When the etch step (*N)SiF3 + HCl(g) + H2O(g) → *NH + H2O(g) + SiClF3(g) (HCl breaking the last Si-N back bond, with H2O as the proton's relay; once the site has reacted with 2 HF; the site also has a dative bond) on β-Si<sub>3</sub>N<sub>4</sub>(0001) with a NH<sub>2</sub> coverage of 6.0 nm⁻² and a NH coverage of 6.0 nm⁻² (lateral cell area of 1.50 nm²) is calculated with r2SCAN+rVV10 (remark: other bonds change too; the reference surface relaxed to a lower form; the saddle covers only a later part of the step), the ν<sub>imag</sub> of the transition state (lower bound) is 166 1/cm.